Within r2SCAN+rVV10, the reaction Si-H* + Zr(MeCp)2Me(OMe) → Si-Zr(MeCp)2(OMe)* + CH4 (ligand exchange on a hydrogen-ended surface) on H-terminated Si(100)-(2×1) with one H per dimer atom (computational cell spanning 1.18 nm^2) (remark: not checked against measurements; crowded by its periodic images) is found to have an activation energy from the adsorbed state of 1.22 eV, a transition-state energy relative to the separated reactants of 0.56 eV, a reverse barrier from the adsorbed products of 1.52 eV and an overall barrier Eb (biggest climb from any state to a downstream state, up to and including desorption) of 1.22 eV.
Within RPBE//r2SCAN+rVV10, the etch step *WO + *Cl → WOCl(g) (the W is an adatom, and takes Cl from the terrace) on W(110) at a terrace loading of 0.9 Cl/nm² (in-plane supercell area: 1.13 nm2) (remark: not checked against measurements; a higher saddle may lie on the way; the saddle may be that of another motion) is found to have a barrier height of 0.14 eV and a reverse barrier from the adsorbed products of 0.84 eV.
Within r2SCAN+rVV10, the reaction O-H* + Ge2H6 → O-GeH3* + GeH4 (first ligand exchange; GeH3 = germyl) on hydroxylated α-Al₂O₃(0001) slab carrying 15.3 bridging OH groups per square nanometre (computational cell spanning 1.37 nm^2) (remark: this method missed its lab check on barriers) is found to have an activation energy from the adsorbed state of 1.88 eV, a transition-state energy relative to the separated reactants of 1.49 eV, a reverse barrier from the adsorbed products of 1.60 eV and an overall barrier Eb (biggest climb from any state to a downstream state, up to and including desorption) of 1.88 eV.
Within PBE0-D3(BJ) on r2SCAN+rVV10 geometries, the reaction Sr-O + H2 → Sr-H + H-O of one molecule with one Sr-O bond in SrTiO₃ with an amorphous structure (at the bond with the most stable TS found) (remark: barely checked against measurements; a learned potential made the glass; probably about 0.2 eV too low, to judge by coupled cluster on molecules; the search is unsure in glasses with a metal; reducing the cations instead may be far more favourable; the attacked bond doesn't fully break; includes the molecule's move from another atom, where it may react more easily) is found to have an energy barrier relative to the most stable pre-reaction complex at the bond of 0.22 eV.
The reaction AsH3(g) + Cl* → AsH2* + HCl(g) (exchange with a surface group; the molecule's H atom bonds to the surface group's Cl atom, and the rest of the molecule stays on the surface) at a surface In atom on otherwise clean InP(110) (a neighbouring P bears H, 1.47 nm² cell) was studied in rev-vdW-DF2//r2SCAN+rVV10 (remark: not checked against measurements; the barrier may be largely the molecule's release from another site; the saddle may be that of another motion), where its activation energy from the adsorbed state equals 1.09 eV, its transition-state energy relative to the separated reactants equals 0.38 eV, its reverse barrier from the adsorbed products equals 0.02 eV and its max(Ej − Ei) over all states i and later states j of the reaction path, including the desorbed state equals 1.41 eV.
The reaction SiCl2(g) + H* → SiHCl2* (insertion in a surface bond) at a surface Ge atom on Ge(111):H (1.25 nm² simulation cell) was studied in ωB97M-V//r2SCAN+rVV10 with a CCSD(T) cluster correction (remark: not checked against measurements), where its activation energy from the adsorbed state equals 0.59 eV, its transition-state energy relative to the separated reactants equals 0.27 eV and its backward reaction barrier equals 2.29 eV.
The reaction O-Sn(NMe2)3* + H2O2 → O-Sn(NMe2)2(OOH)* + HNMe2 (co-reactant's ligand exchange; following O-H* + Sn(NMe2)4 → O-Sn(NMe2)3* + HNMe2; the grafted Sn is bonded to one O of the surface) on (101)-oriented alpha-cristobalite SiO₂ with a silanol number of 4.9 OH/nm2 (all single silanols) (computational cell spanning 1.63 nm^2) was studied in HSE06-D3(BJ)//r2SCAN+rVV10 (remark: r2SCAN+rVV10 missed its lab check on barriers), where its activation energy from the adsorbed state equals 0.26 eV, its transition-state energy relative to the separated reactants equals -0.61 eV, its reverse barrier from the adsorbed products equals 0.37 eV and its overall barrier Eb (biggest climb from any state to a downstream state, up to and including desorption) equals 0.79 eV.
The etch step *AuF + *F → AuF2(g) (the Au is an adatom, and takes F from the terrace) on Au(111) at a terrace loading of 0.9 F/nm² (in-plane supercell area: 1.16 nm2) was studied in rev-vdW-DF2//r2SCAN+rVV10 (remark: not checked against measurements), where its barrier height equals 0.25 eV and its reverse barrier from the adsorbed products equals 0.72 eV.
The reaction OH* + EtOH → OEt* + H2O (surface group's replacement) on hydroxylated monoclinic HfO2(-111), with 2.3 terminal OH and 2.3 bridging OH per nm² (1.31 nm² cell) was studied in RPBE//r2SCAN+rVV10 (remark: not checked against measurements; the barrier may be largely the molecule's release from another site; the saddle covers only part of the step), where its activation energy from the adsorbed state equals 0.40 eV, its transition-state energy relative to the separated reactants equals -0.14 eV, its reverse barrier from the adsorbed products equals -0.07 eV and its overall barrier Eb (biggest climb from any state to a downstream state, up to and including desorption) equals 0.83 eV.
Within RPBE//r2SCAN+rVV10, the etch step (*N)2SiF2 + H2O(g) → (*N)SiF2(OH) + *NH (H2O breaking the Si-N back bond; once the site has reacted with 1 HF; the site also has a dative bond to *NH2) on β-Si3N4(0001) with 6.0 F and 6.0 NH per nm² (1.50 nm² cell) (remark: r2SCAN+rVV10 missed its lab check on barriers; a higher saddle may lie on the way; a lower path may exist) is found to have an activation energy from the adsorbed state of 1.43 eV and a transition-state energy relative to the separated reactants of 1.33 eV.
Within r2SCAN+rVV10, the etch step CH3F(g) → CH3 (near the surface, with no covalent bond to it) + F (on 2 Mo) (CH3F breaking its C-F bond) on monolayer MoS2, with one top S in 16 missing (1.40 nm² cell) (remark: not checked against measurements) is found to have an activation energy from the adsorbed state of 0.96 eV, a transition-state energy relative to the separated reactants of 0.71 eV, a ΔE‡_rev of 0.57 eV and an effective barrier (largest energy rise from an earlier to a later state along the pathway) of 0.96 eV.
Within ωB97M-V//r2SCAN+rVV10, the etch step (*Cl)(*PCl)GaCl2 → the surface without it + GaCl3(g) (GaCl3 leaving; once the site has reacted with 3 Cl2) on (110)-oriented GaP with a clean surface (in-plane supercell area: 1.25 nm2) (remark: not checked against measurements; no saddle was found) is found to have a barrier height of 1.26 eV and a largest cumulative energy rise from any state to a later one on the reaction and desorption pathway of 1.26 eV.